Simulation summary

According to r²SCAN, the B-N interstitial pair in Cu (copper) in No. 225 (108-atom host supercell) (remark: not checked against measurements; the lone B has another site of nearly the same energy) has a binding energy E$_{b}$ in the most energetically favorable arrangement identified (positive values indicate attraction) of 0.331 eV.